Crystal	Symmetry	Method	Volume [Å³/atom]
SnSc4Te7	P-3m1, #164	vdW-DF2	34